Computed values

When BH<sub>3</sub>(ads) → BH<sub>2</sub>(ads) + H(ads) on Mo(110) at an O precoverage of 10.7 nm⁻² (slab area 1.12 × 10⁻¹⁴ cm² per cell) is calculated with harmonic transition-state theory on RPBE//rev-vdW-DF2 (remark: the layer rearranges into a higher form than its reference, and a lower one may exist; the layer rearranges into a lower form than its reference; the layer has a lower arrangement that the search missed), the common logarithm of the rate constant of the back reaction in s⁻¹ per site, at 300 °C and unit coverages is 10.6. When an N atom (in H6NSi3; bonded to 3 Si) of reacted trisilylamine (split into H6NSi3 (on N and Si) and 3 × H (on Si)) on bare β-Si3N4(0001) (coverage 0.67 per nm²) is calculated with r²SCAN on r²SCAN+rVV10 geometries (remark: the surface is metastable, as it has a lower form; other products may be lower), the Bader effective charge of nitrogen in the ground state is -2.30 e, the final-state Bader charge of N, including the core-hole charge is -1.72 e and the Bader electrons gained by the adsorbate upon core-hole creation (overestimates the charge transfer) is 0.28. When a tungsten vacancy near the interface of amorphous HfO<sub>2</sub> on monolayer WSe<sub>2</sub> (3.2 Å from interface 1 on the monolayer WSe<sub>2</sub> side, 6-fold Se-coordinated site) is calculated with HISS (remark: one site in one model; the carrier is trapped on other atoms nearby; not converged with the cell's size; a broken-symmetry spin state; the same calculation in HSE06 missed its lab check), the -2/-4 transition energy above the valence-band top of single-layer WSe<sub>2</sub> is 1.05 eV. When the gas-phase dissociative electron attachment e⁻ + MnCp(CO)2(OH2) → MnCp(CO)(OH2)⁻ (as loosely held pieces) + CO is calculated with PBE0-D3(BJ)//ωB97X-D3(BJ) (remark: not checked against measurements; the double hybrid and the other functionals disagree), the thermodynamic threshold energy at 0 K is 0.39 eV. When an O vacancy near the interface of amorphous Al2O3 on ZnO(11-20) (1.7 Å into the amorphous Al2O3 from interface 1, total charge 0, reaction: the O vacancy + H2 → 2 H on its cations) is calculated with hybrid DFT (HSE06) (remark: one path at one site in one model; the products have a lower arrangement; not checked against measurements), the energy of the final state with respect to the neutral site plus free H<sub>2</sub> is -0.04 eV. When the reaction CH3CH2CH2* → CH3CHCH2* + H* on Al-terminated Ni2Al3(10-11) is calculated with harmonic transition-state theory on rev-vdW-DF2 (remark: this method missed its lab check on barriers), the lg(k<sub>fwd</sub>/s⁻¹) at 200 °C is 3.0, the lg(k<sub>fwd</sub>/s⁻¹) at 300 °C is 4.8, the lg(k<sub>fwd</sub>/s⁻¹) at 400 °C is 6.0 and the common logarithm of the rate constant of the back reaction in s⁻¹ per site, at 300 °C and unit coverages is 2.5. When a C atom (bonded to 3 H and C; one of 3 alike) of intact adsorbed tBuNH2 on clean (010)-oriented NiSi surface (Pnma convention, b shorter than a and c) (surface concentration Γ = 0.89 nm⁻²) is calculated with RPBE ΔSCF on r²SCAN+rVV10 geometries (remark: its lab check passed, but had no case like this; the thin slab distorts; the surface is metastable, as it has a lower form), the BE(C 1s) relative to the Fermi edge with single-line experimental calibration is 285.13 eV. When the band of the in-plane vibration of H bonded to three W (mixed with the up-and-down vibration of H bonded to three W; the higher in wavenumber of 2 such; one mode per cell) at the reacting site after the step EtSH → SEt* + H* (EtSH dissociates at a bond to H) on clean (110) surface of tungsten (computational cell 1.1 nm² in area) is calculated with DFT (PBEsol) (remark: not checked against measurements; the product may have lower forms), the out-of-plane IR intensity per cell is 0.0 km/mol. We ran transition-state theory with Eckart tunneling on PW6B95-D3(BJ)//ωB97X-D3(BJ) on the protonolysis reaction SiBr<sub>2</sub>(OH)<sub>2</sub>(g) + H<sub>2</sub>O(g) → SiBr(OH)<sub>3</sub>(g) + HBr(g) (remark: the same calculation in ωB97M-V missed its lab check on rates; part of the path wasn't followed, so the barrier may be higher) and found that its log10(k<sub>∞</sub>/cm³ molecule⁻¹ s⁻¹) at 100 °C is -21.9, its log10(k<sub>∞</sub>/cm³ molecule⁻¹ s⁻¹) at 200 °C is -20.3, its log10(k<sub>∞</sub>/cm³ molecule⁻¹ s⁻¹) at 300 °C is -19.3 and its log10(k<sub>∞</sub>/cm³ molecule⁻¹ s⁻¹) at 400 °C is -18.5. When interstitial N diffusion in Os [P6<sub>3</sub>/mmc] (along [001], the fastest diffusion direction, p(NH<sub>3</sub>) = p(H<sub>2</sub>) = 1 bar, assuming a dilute solution and no compound formation) is calculated with PBEsol + harmonic transition-state theory on rescaled r²SCAN geometries and vibrations (remark: the same calculation in r2SCAN missed its lab check on diffusivities; reaching this path from the most stable site may cost more), the log10 permeability in atoms/(m·s) at 100 °C is -45.9, the log10 permeability in atoms/(m·s) at 400 °C is -14.9 and the log10 permeability in atoms/(m·s) at 800 °C is -0.4. We ran optB88-vdW//rev-vdW-DF2 on the reaction H2O2* → 2 OH* on Rh(111) precovered with 1.9 (EtCp) per nm² (1.57 nm² cell) (remark: the same calculation in rev-vdW-DF2 missed its lab check on clean surfaces' barriers; any barrier to entering the layer is left out; the top lies below the separated reactants or products) and found that its E<sub>TS</sub> relative to the gas-phase reactant is -0.75 eV. We ran PBEsol ΔSCF on HSE06 geometries on an N atom (bonded to 2 Si at 1.73 to 1.76 Å and 1 Ga at 1.98 Å; 0.0 Å from the defect's centre; 1.3 Å into the amorphous Si3N4 from the interface at the Ga face (0001) of GaN) at an N dangling bond (backed by two Si and one Ga) (charge +1; 1.3 Å into the amorphous Si3N4 from the interface at the Ga face (0001) of GaN) in a stack of Si3N4 on the polar faces of GaN (remark: atoms' shifts narrowly missed their lab check; one small model of the interface; includes a wider rearrangement of the stack) and found that its N 1s chemical shift relative to the same atom in the absence of the defect is -0.91 eV, its ΔE<sub>B</sub>^initial(N 1s) vs. the same atom without the defect is -0.67 eV and its final-state term of ΔE<sub>B</sub>(N 1s) relative to the same atom in the defect-free model is -0.24 eV. We ran PBEsol on r²SCAN+rVV10 geometries on (Zn + Sb)-doped rutile TiO<sub>2</sub> (16-f.u. cell, Ti sites substituted with 1 Zn and 2 Sb) (minimum-energy configuration among those examined, no residual stress, sp. gr. P1, rutile parent-cell axes (a ≤ b)) (remark: this method missed its lab check; the rutile cell can't hold a distortion that may lower it; its symmetry isn't settled) and found that its optical dielectric constant ε<sub>opt</sub> (E ∥ a) is 6.60, its ε<sub>∞</sub> along b is 6.62 and its cc component of the high-frequency dielectric tensor ε<sub>∞</sub> is 7.80. We ran r²SCAN + T-matrix and Boltzmann transport on the Cl interstitial (Cl<sub>i</sub>) in zinc blende BP [F-43m] (defect charge +1, carrier-phonon scattering not included) (remark: this method missed its lab check on dopants that give free carriers) and found that its phononic thermal conductivity at 300 K with 1 × 10¹⁷ defects per cubic centimeter is 471 W/(m·K), its lattice thermal conductivity at 300 K for a defect concentration of 1 × 10¹⁸ cm⁻³ is 457 W/(m·K), its κ<sub>L</sub> at 300 K with 1 × 10¹⁹ defects/cm³ is 374 W/(m·K), its lattice contribution to the thermal conductivity at 300 K with 1 × 10²⁰ defects per cm³ is 191 W/(m·K) and its lattice part of the thermal conductivity at 300 K with 1 × 10²¹ defects per cm³ is 66.1 W/(m·K). When near-surface F diffusion into the Si-terminated NiSi<sub>2</sub>(111) slab (F coverage 9.8 nm⁻² (5 per cell), least strongly bound atom, lowest-energy adsorption site → lowest-energy subsurface site (depth ≤ 2.58 Å), others stay on the surface) is calculated with BEEF-vdW on rescaled rev-vdW-DF2 geometries (remark: not checked against measurements; metastable, as a structure with another adatom moved lies lower; a lower minimum on the outer side makes the barrier from there higher; the saddle leads to a state with another adatom moved), the overall electronic energy barrier (w/o ZPVE) is 2.24 eV. When interstitial H near the interface of pseudomorphic Ge on Si(001) (0.0 Å into the Si from interface 1, bonded to 1 Ge + 1 Si at charge +1, bonded to 1 Si at charge -1) is calculated with hybrid DFT (HSE06) (remark: one site in one model), the net spin magnetic moment in charge state 0 is 1 μB, the distance from the H atom to its nearest bonded neighbor, Si, in the 0 charge state is 1.594 Å, the q<sub>IAO</sub>(H), charge state 0 is -0.10 e and the Hirshfeld spin on the main spin-bearing atom, Ge, q = 0 is 0.16 μB. When a C atom (bonded to 2 H and 2 C; one of 2 alike) of intact adsorbed tricarbonyl(1,3-cyclohexadiene)ruthenium on clean (111) surface of copper (surface concentration Γ = 1.14 nm⁻²) is calculated with r²SCAN ΔSCF on r²SCAN+rVV10 geometries (remark: not checked against measurements; partly dissociated, with a bond stretched by over 18%; at best metastable, as a reacted form is lower; a charge-transfer final state, so the main line may lie higher), the core-level C 1s binding-energy shift (relative to C bonded to 2 H and 2 C in gaseous Ru(chd)(CO)3, after adding the adsorbate-free surface's work function) is -0.91 eV and the final-state (screening) part of the C 1s shift (relative to C bonded to 2 H and 2 C in gaseous Ru(chd)(CO)3, after adding the adsorbate-free surface's work function) is -1.71 eV. When an O atom (bonded to 3 In; 3.35 Å from the defect) at interstitial H (charge +1; as a hydroxyl; nearest metals Zn at 2.3 Å, In at 2.6 Å, In at 2.7 Å, In at 2.8 Å and In at 3.0 Å) in amorphous In-Zn-O with In:Zn = 2:1 is calculated with LAK on r²SCAN geometries (remark: such values missed their lab check; a learned potential made the glass), the nuclear quadrupole coupling constant C_Q of ¹⁷O is 2.90 MHz. When the gas-phase formation of CrO<sub>2</sub>(SiCl<sub>3</sub>)Cl and HCl from CrO<sub>2</sub>Cl<sub>2</sub> and SiHCl<sub>3</sub> by silylation is calculated with CCSD(T)//ωB97X-D3(BJ) (remark: not checked against measurements; a species has a lower, rearranged form), the molar reaction enthalpy Δ<sub>r</sub>H at T = 298 K is 38.2 kJ/mol. When an O atom (bonded to 3 In and 1 Ga at 1.93 to 2.26 Å) in amorphous In-Ga-Zn oxide (In:Ga:Zn = 4:1:1) (defect-free, quenched sample 5) is calculated with HSE06 on r²SCAN geometries (remark: such values missed their lab check; a learned potential made the glass), the nuclear quadrupole coupling constant C_Q of ¹⁷O is -2.42 MHz. When a Re-on-Ga substitution (Re<sub>Ga</sub>) in β-Ga<sub>2</sub>O<sub>3</sub> [C2/m] (charge +3, spin 1/2, on the Ga site with 6 O at a mean 2.00 Å, about Cs symmetry, nucleus: Ga with 4 O at 1.80 to 1.99 Å, 3.44 Å from the atom with the most spin) is calculated with r²SCAN on HSE06 geometries (remark: the isotropic part lacks core polarization; in a test radical the isotropic part was over 25% off the all-electron value), the ⁶⁹Ga isotropic hyperfine coupling is 7.90 MHz and the anisotropic part (A∥ − a<sub>iso</sub>)/2 of the ⁶⁹Ga hyperfine interaction is 0.40 MHz. When the Li interstitial paired with an Y-on-Hf substitution (Li<sub>i</sub>–Y<sub>Hf</sub>) in monoclinic HfO<sub>2</sub> [P2<sub>1</sub>/c] (charge +1, spin 1/2, about C1 symmetry, nucleus: Hf with 7 O at 2.03 to 2.23 Å, 2.23 Å from the atom with the most spin) is calculated with PBEsol on HSE06 geometries (remark: a lower, rearranged state exists), the spin-up minus spin-down electron count in the atom's Voronoi cell is -0.008 electrons. We ran LC-ωPBE-D3(BJ)/SMD//B3LYP-D4 on the H<sub>3</sub>O⁺-assisted aqueous hydrolysis of the Hf-O bond in the Hf silicate cluster Hf(OH)<sub>3</sub>-OSi(OH)<sub>3</sub> (extra explicit H2O: 3, etchant: 1 mol/L, reaction type: hydrolysis) (remark: this method missed its lab check; the change with temperature is unreliable; the metal has fewer neighbors than in many solids, so may react far more easily than its film; the metal may hold too few waters; ωB97M-V's barriers on metals are below measured ones; forms with a further bridge, which can be much lower, were left out) and found that its lg(k/s⁻¹) per bond from Eyring theory at 80 °C and c(etchant) = 1 mol/L is 4.2 and its lg(k/s⁻¹) per bond from Eyring theory at 160 °C and c(etchant) = 1 mol/L is 5.5. When the band of the bend of PH bonded to Ga, In and P (the higher in wavenumber of 2 such; one mode per cell) at the reacting site before the step Zn(CH3)2(g) + H* → ZnCH3* + CH4(g) (at a surface P atom; with one H on each dimer) on 2×2 In<sub>0.5</sub>Ga<sub>0.5</sub>P(001) surface under H coverage (computational cell 1.3 nm² in area) is calculated with rev-vdW-DF2, the harmonic wavenumber is 719 cm⁻¹.